Calculated properties

aqueous [Fe(CN)6]⁴⁻, octahedral, singlet, ligand bound by 6 C; ligand, in any protonation state: cyanide by ωB97M-V/SMD//B3LYP-D4 with no outer waters → Wiberg bond order from Fe to the ligand's C 0.50